DFT results

compound; symmetry; system; method; remark; initial-state In 3d binding-energy shift from the perfect crystal (one atom 1.0 Å from the defect's centre) [eV]; initial-state In 3d binding-energy shift from the perfect crystal (mean over 4 atoms 3.1 Å from the defect's centre) [eV]; initial-state P 2p binding-energy shift from the perfect crystal (mean over 2 atoms 3.6 Å from the defect's centre) [eV]; initial-state In 3d binding-energy shift from the perfect crystal (mean over 2 atoms 4.4 Å from the defect's centre) [eV]; initial-state P 2p binding-energy shift from the perfect crystal (mean over 4 atoms 5.4 Å from the defect's centre) [eV]; initial-state P 2p binding-energy shift from the perfect crystal (one atom 5.5 Å from the defect's centre) [eV]
zinc blende indium phosphide; F-43m; P-site O neighboring P-site O, charge state 0; DFT-r2SCAN; "such values missed their lab check, which had only other elements; one k-point can split like atoms by about 0.3 eV"; 0.07; 0.46; -0.24; 0.33; 0.01; 0.01